r²SCAN gives orthorhombic Nb₄Mo₃Rh (space group Pmmm) a formation energy of -0.2 eV/atom.
r²SCAN gives monoclinic RhAu₂Zn₆ (space group C2/m) a shear modulus of 38.9 GPa, a Young's modulus of 107 GPa, a Poisson ratio of 0.37, a density of 11.3 g/cm³, a hydrostatic bulk modulus of 135 GPa and a universal anisotropy index of 4.9.
r²SCAN gives monoclinic SrZrGeO₅ (space group C2/c) an elastic constant (C11) of 164 GPa, an elastic constant (C12) of 66.0 GPa, an elastic constant (C13) of 54.4 GPa, an elastic constant (C22) of 263 GPa, an elastic constant (C23) of 79.3 GPa and an elastic constant (C33) of 186 GPa.
r2SCAN+U predicts that MgV4O10 (space group P-1) has an elastic constant (C24) of -1.9 GPa, an elastic constant (C25) of 5.1 GPa, an elastic constant (C26) of -20.5 GPa, an elastic constant (C34) of -3.4 GPa, an elastic constant (C35) of -25.7 GPa and an elastic constant (C36) of -13.8 GPa.